Computed values

* three-step Rh(EtCp)(chd)/O$_2$/H$_2$ thermal ALD process for Rh on Rh(211), doses: 10 Pa for 2 s then 100 Pa for 10 s then 100 Pa for 10 s, with 5 s purges, chd: 1,3-cyclohexadiene: a mean-field microkinetic model on RPBE//rev-vdW-DF2 (worse than guessing on published processes) (remark: this model missed its lab check; every site acts as a step edge in the model; the precursor already loosens a ligand as it lands; the model has no sink for the precursor's carbon, so any that stays limits growth; saturation is unsure, as dense layers rebuild the surface; near this end, growth that counts as self-limited may still rise with the dose) lowest temperature of the ALD window (scanned from 50 to 400 °C) 100 °C
* thermal ALD of Pt on Pt(111) from Pt(CH3)3Cp, then CH3CH2I, then H2, doses: 10 Pa for 2 s then 100 Pa for 10 s then 100 Pa for 10 s, with 5 s purges: a mean-field microkinetic model on r2SCAN+rVV10//rev-vdW-DF2 (worse than guessing on published processes) (remark: this model missed its lab check; the precursor already loosens a ligand as it lands; the model has no sink for the precursor's carbon, so any that stays limits growth; the window has gaps) lowest temperature of the ALD window (scanned from 50 to 400 °C) 125 °C
* thermal ALD of Ir on Ir(111) using sequential pulses of CpIr(cod), O$_2$ and H$_2$, doses: 10 Pa for 2 s then 100 Pa for 10 s then 100 Pa for 10 s, with 5 s purges, cod: 1,5-cyclooctadiene: a mean-field microkinetic model on optB88-vdW//rev-vdW-DF2 (worse than guessing on published processes) (remark: this model missed its lab check; the model has no sink for the precursor's carbon, so any that stays limits growth) lowest temperature of the ALD window (scanned from 50 to 400 °C) 275 °C
* tungsten thermal ALD on the W(110) surface by alternating WF$_6$ and N$_2$H$_4$ pulses, doses: 10 Pa for 2 s then 100 Pa for 10 s, with 5 s purges: a mean-field microkinetic model on rev-vdW-DF2 (worse than guessing on published processes) (remark: this model missed its lab check; saturation is unsure, as dense layers rebuild the surface; rests on which adsorbates are assumed to crowd each other; the film may be impure) lowest temperature of the ALD window (scanned from 50 to 400 °C) 350 °C, highest temperature of the ALD window (scanned from 50 to 400 °C) 400 °C
* molybdenum thermal ALD on the Mo(111) surface by alternating MoOCl$_4$ and B$_2$H$_6$ pulses, doses: 10 Pa for 2 s then 100 Pa for 10 s, with 5 s purges: a mean-field microkinetic model on optB88-vdW//rev-vdW-DF2 (worse than guessing on published processes) (remark: this model missed its lab check; saturation is unsure, as dense layers rebuild the surface) lowest temperature of the ALD window (scanned from 50 to 400 °C) 300 °C, highest temperature of the ALD window (scanned from 50 to 400 °C) 350 °C